Nb2O3 (C2/c) | r2SCAN | mean Bader atomic volume of niobium 11.3 Å^3 | mean Bader atomic volume of oxygen 11.3 Å^3
CdSrGeS4 (Ama2) | r²SCAN+rVV10 | elastic tensor component C11 62.6 GPa | elastic tensor component C12 21.1 GPa | elastic tensor component C13 29.6 GPa | elastic tensor component C22 67.9 GPa | elastic tensor component C23 25.3 GPa | elastic tensor component C33 102 GPa